Q: What does r²SCAN give for orthorhombic Ba3Sc(CO3)F7 (No. 63)?
A: The elastic stiffness C11 is 105 GPa, the elastic stiffness C12 is 62.0 GPa, the elastic stiffness C13 is 41.2 GPa, the elastic stiffness C22 is 87.0 GPa, the elastic stiffness C23 is 52.6 GPa and the elastic stiffness C33 is 78.3 GPa.